α-cristobalite SiO2(101) at a hydroxyl coverage of 4.9 nm⁻² (one OH per silanol Si), reaction O-SiMe2Cl* + NH3 → O-SiMe2(NH2)* + HCl (co-reactant's ligand exchange; following O-H* + SiMe2Cl2 → O-SiMe2Cl* + HCl; the grafted Si is bonded to one O of the surface), in-plane supercell area of 1.63 nm²; transition-state theory on HSE06-D3(BJ)//r2SCAN+rVV10 with a CCSD(T) cluster correction (remark: r2SCAN+rVV10 missed its lab check on barriers; a higher saddle may lie on the way; the products lie above the transition state); lg(k/s⁻¹) for passage over the barrier from the adsorbed state at 300 °C 3.3; lg(k/s⁻¹) for passage over the barrier from the adsorbed state at 400 °C 4.5